When Mg substituting for Sn (next to 3 Ge and 1 Si) in Si₂GeSn [#156] (site fraction 1/12) is calculated with GGA-PBEsol (remark: doubtful), the substitution energy is 0.47 eV.
We ran GGA-PBEsol on Al₄Co₅Fe [#123] and found that its elastic tensor component C13 is 156.9 GPa, its elastic tensor component C33 is 272.1 GPa, its elastic tensor component C44 is 151.9 GPa, its largest atomic spin magnetic moment is 2.812 Bohr magnetons, its Poisson's ratio (Hill) is 0.265 and its aggregate compressional wave velocity V_P is 7.118 km/s.
We ran PET-OMat-S (machine-learned potential) on Sc2SbTe [R3m] and found that its ΔH_f is -1.01 eV/atom.
We ran HSE06 hybrid DFT on Ga substituting for Mg (10-fold site) in Mg4AuSn [R-3m] (1 in 16) (remark: doubtful) and found that its substitution energy is 0.13 eV.